Calculated properties

compound & space group & system & theory & remark & result & measured \\
\hline
(110) CsCl-type RuV surface & - & 12.6 Å film & r²SCAN & - & computed band gap 0.00 eV & bulk RuV (CsCl type, Pm-3m): band gap 0 eV (a metal, no gap) \\
AlPSiS & - & Vac$_{\mathrm{Si}}$ (q = 0) in a sheet, 48-atom cell & GAM & - & net spin moment of the cell 2 μB; largest spin moment on one atom 0.178 μB & - \\
hexagonal CuNi$_3$Y$_2$ & #194 & - & PBEsol & - & density of states within about 0.4 eV of the Fermi level 0.605 states/eV per atom; shear modulus (Hill average) 48.78 GPa; Young's modulus (Hill average) 129.4 GPa; elastic constant C11 196.5 GPa; elastic constant C12 75.73 GPa; elastic constant C13 93.61 GPa & - \\
tetragonal CaBa$_4$F$_{10}$ & #87 & - & HSE06 & - & energy of formation -4.02 eV/atom & - \\
La5Si3O & Fmmm & neutral La vacancy (17-fold site), 36-atom cell, from the pure elements & HSE06 & doubtful: it includes the strain energy of another functional's geometry & defect formation energy 2.05 eV & - \\
Ga3AlAs2Sb2 & Cm & (010) surface, 10.5 Å film & BEEF-vdW & - & electron affinity 4.41 eV & - \\
monoclinic HfSbTe$_4$ & #12 & isolated sheet, 2 layers & r2SCAN+D3(BJ) & - & cleavage energy 0.34 J/m2 & - \\
monoclinic V$_2$TiHfSe$_8$ & #12 & isolated sheet, 2 layers & r2SCAN+D3(BJ) & - & mean distance to the nearest neighbour 2.537 Å; height between the outermost atoms 9.391 Å; mean spacing of the layers 6.130 Å & - \\